ScCsF4 (Pmmn) was studied in HSE06 hybrid DFT, where its calculated direct gap Eg^dir equals 8.59 eV. GaAlTe2 (R3m) was studied in HSE06+D3, where its calculated direct gap Eg^dir equals 1.85 eV, its calculated band gap in the presence of spin-orbit coupling equals 0.85 eV, its ρ_calc equals 5.05 g/cm^3 and its ΔE vs. competing phases equals 5 meV atom⁻¹. orthorhombic perovskite GaGdO3 was studied in HSE06 hybrid DFT, where its calculated direct gap Eg^dir equals 5.72 eV, its ρ_calc equals 8.14 g/cm^3 and its ΔE vs. competing phases equals 39 meV atom⁻¹. CdLaPSe (P-3m1) was studied in r2SCAN+rVV10, where its calculated direct gap Eg^dir equals 2.04 eV. Within HSE06 hybrid DFT, Ba4Zn3GeF16 (P1) is found to have a calculated direct gap Eg^dir of 5.93 eV. Within r2SCAN meta-GGA, Ca2SnSe3 (C2/m) is found to have a calculated direct gap Eg^dir of 2.13 eV. Within HSE06 hybrid DFT, MnAsO4 (P2_1/c) is found to have a calculated direct gap Eg^dir of 3.11 eV. GaCuSeS (I2_12_12_1) was studied in r2SCANh, where its calculated direct gap Eg^dir equals 1.66 eV, its ρ_calc equals 5.05 g/cm^3 and its ΔE vs. competing phases equals 8 meV atom⁻¹. In experiments on GaCuSeS (I-42d), the optical gap is 1.92 eV (temperature not clearly stated, probably 77 K, absorption). MoZnCaO5 (C2/m) was studied in r2SCANh, where its calculated direct gap Eg^dir equals 3.94 eV, its calculated band gap in the presence of spin-orbit coupling equals 3.85 eV, its ρ_calc equals 3.48 g/cm^3 and its ΔE vs. competing phases equals 143 meV atom⁻¹. Within HSE06 hybrid DFT, In3GaN4 (P63mc) is found to have a calculated direct gap Eg^dir of 1.14 eV and a calculated band gap in the presence of spin-orbit coupling of 1.13 eV. AlHfBaP3 (Cmcm) was studied in r2SCANh, where its calculated direct gap Eg^dir equals 0.48 eV, its ρ_calc equals 5.19 g/cm^3 and its ΔE vs. competing phases equals 18 meV atom⁻¹. AlKTe2 (C2/c) was studied in HSE06 hybrid DFT, where its calculated direct gap Eg^dir equals 2.85 eV and its calculated band gap in the presence of spin-orbit coupling equals 2.77 eV. Within HSE06 hybrid DFT, RbInTeSe (R3m) is found to have a calculated direct gap Eg^dir of 1.25 eV and a calculated band gap in the presence of spin-orbit coupling of 0.93 eV. tetragonal InTlSe2 was studied in HSE06 hybrid DFT, where its calculated direct gap Eg^dir equals 1.10 eV and its calculated band gap in the presence of spin-orbit coupling equals 0.89 eV. In experiments on it, the smallest direct gap is 1.36 eV (TlSe type, single crystal, forbidden direct transition fit, optical absorption) and the band gap is 1.21 eV (single crystal, indirect). LaWO4Cl (P21/c) was studied in r2SCAN meta-GGA, where its calculated direct gap Eg^dir equals 3.39 eV. GaZn2PN4 (P2_1) was studied in HSE06 hybrid DFT, where its calculated direct gap Eg^dir equals 4.17 eV and its calculated band gap in the presence of spin-orbit coupling equals 3.93 eV. SnAl2MgN4 (Pc) was studied in HSE06 hybrid DFT, where its calculated direct gap Eg^dir equals 3.52 eV and its calculated band gap in the presence of spin-orbit coupling equals 3.52 eV. Within HSE06 hybrid DFT, GaOF (Pmmn) is found to have a calculated direct gap Eg^dir of 5.01 eV. Within HSEsol, Hf2N2Te (P42/mmc) is found to have a calculated direct gap Eg^dir of 1.46 eV, a calculated band gap in the presence of spin-orbit coupling of 1.18 eV, a ρ_calc of 9.09 g/cm^3 and a ΔE vs. competing phases of 35 meV atom⁻¹. NbO(AsO4) (P4/n) was studied in r2SCAN0, where its calculated direct gap Eg^dir equals 6.48 eV, its ρ_calc equals 4.74 g/cm^3 and its ΔE vs. competing phases equals -56 meV atom⁻¹. Within HSE06 hybrid DFT, NbNiO4 (P-1) is found to have a calculated direct gap Eg^dir of 2.13 eV. AlBiBa2S5 (Pnma) was studied in HSE06 hybrid DFT, where its calculated direct gap Eg^dir equals 3.41 eV and its calculated band gap in the presence of spin-orbit coupling equals 2.92 eV. CO2 (Pnma) was studied in rev-vdW-DF2, where its calculated direct gap Eg^dir equals 6.46 eV. Within r2SCAN meta-GGA, CaTiN2 (Cmc21) is found to have a calculated direct gap Eg^dir of 2.24 eV.